When sulfur-site fluorine (F_S) in Sc2S3 (scandium sulfide) in P-1 (Wyckoff 2i, x = 0.35, y = 0.22, z = 0.38, growth conditions giving the defect its lowest formation energy) is calculated with r²SCAN with HSE06 band edges, the defect formation energy with EF halfway between the VBM and CBM is 0.27 eV. We ran DFT-r2SCAN on the (100) surface of Zr2PdSb3 (zirconium palladium antimonide) in P-4m2 (ZrPdSb-terminated, with ZrSb2 beneath) and found that its WF is 4.27 eV.